{"formula": "CuBa2KO4", "sg": "I4/mmm, no. 139", "xc": "r2SCAN", "energy cost of O2 loss [eV per molecule]": 3.09, "relative mass loss Δm/m_0 for the first O2 release step [%]": 3.6}
{"formula": "Li3SbO4", "sg": "C2/c, no. 15", "xc": "r2SCAN", "heat of formation [eV/atom]": -2.02}
{"formula": "NiFeVO4", "sg": "Imma", "xc": "HSE06", "calculated minimum direct band gap [eV]": 2.21, "crystallographic density D_x [g cm⁻³]": 5.26}
{"formula": "BiTlF4", "sg": "Pmc21, no. 26", "xc": "HSE06", "calculated minimum direct band gap [eV]": 4.98}